{"compound": "CaPtAl", "space_group": "Pnma, orthorhombic", "system": "(100)-oriented surface, t_film = 3.5 Å", "method": "HSEsol", "remark": "doubtful", "density of states within about 0.2 eV of the Fermi level [states/eV per atom]": 0.377}
{"compound": "Hg3Zn2Te5", "space_group": "R3m, rhombohedral", "system": "(11-20)-oriented surface, t_film = 4.5 Å", "method": "HISS", "remark": "doubtful: it includes the strain energy of another functional's geometry", "surface energy [J/m²]": 0.1}
{"compound": "SnSb2Te4", "space_group": "R-3m, rhombohedral", "system": "rhenium on the tin site, 1 out of 4", "method": "HSE06", "theoretical gap between filled and empty levels [eV]": 0.186, "net spin moment of the cell [μB]": 1, "largest spin moment on one atom [μB]": 0.846}
{"compound": "Sn5Ge3Si4", "space_group": "Pm, monoclinic", "system": "phosphorus on the tin site (site 5 of 5), 1 out of 10", "method": "LDA", "remark": "doubtful: it includes the strain energy of another functional's geometry", "substitution energy [eV]": 0.1}